SrZrAs2 in #166 / r2SCAN+rVV10 / nearest-neighbour bond length d(Zr–As) 2.77 angstrom / nearest-neighbour bond length d(Sr–As) 3.08 angstrom
C2H6ClCuN7 in #14 / r2SCAN+rVV10 / formation enthalpy 0.07 eV/atom
BaLaCl4 in #15 / r2SCAN+rVV10 / imaginary part of the interband dielectric function at 0.5 eV 1.0 / imaginary part of the interband dielectric function at 0.75 eV 0.65 / imaginary part of the interband dielectric function at 1 eV 0.47 / imaginary part of the interband dielectric function at 1.25 eV 0.46 / imaginary part of the interband dielectric function at 1.5 eV 0.59 / imaginary part of the interband dielectric function at 2 eV 2.7
Ac2GeCl2 in #164 / HSE06 / calculated bandgap 1.04 eV
C12H11NO6 in #2 / r2SCAN+rVV10 / energy offset between the first and second valence bands 0.00 eV
C2H4N8O6 in #2 / r2SCAN+rVV10 / single-crystal elastic constant C44 9.2 GPa / single-crystal elastic constant C55 6.3 GPa / single-crystal elastic constant C66 9.0 GPa / single-crystal elastic constant C14 5.3 GPa / single-crystal elastic constant C15 -0.8 GPa / single-crystal elastic constant C16 -0.9 GPa
HfPt9Sn2 in #123 / r²SCAN / imaginary part of the interband dielectric function at 3 eV 20 / imaginary part of the interband dielectric function at 5 eV 9.2
Ba4CaZr5O15 in #65 / HSE06 / calculated bandgap 4.69 eV